Computed values

When Ga₄S₆SeTeTl₄ (No. 8) is calculated with PET-OMAD-S (machine-learned potential), the heat of formation is -0.3 eV per atom.
When GeOs₂Si (No. 4) is calculated with hybrid DFT (HSE06), the heat of formation is -0.3 eV per atom.
When Cd₃Mg₂Te₅ (No. 44) is calculated with DFT (LDA) (remark: doubtful: it includes the strain energy of another functional's geometry), the heat of formation is -0.5 eV per atom.
When CrO4Pb (P21/c) is measured, the formation enthalpy is -225.2 kcal/mol, or -1.628 eV/atom (single crystal, 298 K). We ran hybrid DFT (HSE06) on CrO₄Pb (No. 88) and found that its heat of formation is -1.4 eV per atom.
When Mo₃TaW₅ (No. 44) is calculated with MACE-MPA-0 (machine-learned potential), the heat of formation is -0.1 eV per atom.
When AlAu₁₀InMn₂ (No. 139) is calculated with DFT-PBEsol, the heat of formation is -0.1 eV per atom.
We ran MS-B86bl on CoPt4Cu5 (P-1) (remark: doubtful: it includes the strain energy of another functional's geometry) and found that its heat of formation is -0.1 eV per atom.
We ran DFT-PBEsol on a two-dimensional (2D) nanosheet of ReS₂Se₂W and found that its heat of formation is -0.5 eV per atom.
We ran MACE-MPA-0 (machine-learned potential) on CeCu₂Mg (No. 194) and found that its heat of formation is -0.1 eV per atom.
We ran optB88-vdW on Pd₃Se₂ (No. 155) (remark: doubtful: it includes the strain energy of another functional's geometry) and found that its heat of formation is -0.2 eV per atom.
We ran DFT (LDA) on TiCoGe (Pnma) (remark: doubtful: it includes the strain energy of another functional's geometry) and found that its heat of formation is -0.7 eV per atom.
We ran r²SCAN+SOC on Sc6RuIr4 (Immm) and found that its heat of formation is -0.9 eV per atom.
When Hf2ZrTiN4 (R-3m) is calculated with rev-vdW-DF2 (remark: doubtful: it includes the strain energy of another functional's geometry), the heat of formation is -2.0 eV per atom.
We ran MACE-MPA-0 (machine-learned potential) on Se₄Ta₃Te₂ (No. 8) (remark: doubtful: it includes the strain energy of another functional's geometry) and found that its heat of formation is -0.7 eV per atom.
When Fe₄GaTi₅ (No. 123) is calculated with r²SCAN+rVV10 (remark: doubtful: it includes the strain energy of another functional's geometry), the heat of formation is -0.3 eV per atom.
When InLaRh (No. 189) is calculated with MS0 (remark: doubtful: it includes the strain energy of another functional's geometry), the heat of formation is -0.8 eV per atom.
When S₃TeW₂ (No. 10) is calculated with r²SCAN+D3(BJ), the heat of formation is -0.7 eV per atom.
When AuAg5Zn6 (Cmmm) is calculated with hybrid DFT (HSE06) (remark: doubtful: it includes the strain energy of another functional's geometry), the heat of formation is -0.1 eV per atom.
We ran DFT (r2SCAN) on Cu₂STe (No. 122) (remark: doubtful: it includes the strain energy of another functional's geometry) and found that its heat of formation is -0.2 eV per atom.
We ran DFT-PBEsol on CaMgO₆Ti₂ (No. 31) and found that its heat of formation is -3.1 eV per atom.
We ran DFT-PBEsol on CdHg₂MgTe₄ (No. 160) and found that its heat of formation is -0.4 eV per atom.
When In₂La₃Mg₃Pd (No. 189) is calculated with MACE-MPA-0 (machine-learned potential), the heat of formation is -0.5 eV per atom.
We ran hybrid DFT (HSE06) on KLi₂Sb (No. 59) and found that its heat of formation is -0.7 eV per atom.
When AgAlO₈S₂ (No. 12) is calculated with DFT-PBEsol, the heat of formation is -1.7 eV per atom.